With vdW-DF-C09, we obtain for Mg12Zn2InGa3 (P-6) (remark: doubtful: it includes the strain energy of another functional's geometry) a ΔH_mix relative to Mg6ZnGa2 (P-62m) and Mg6ZnIn2 (P-62m) of 0.218 meV atom⁻¹.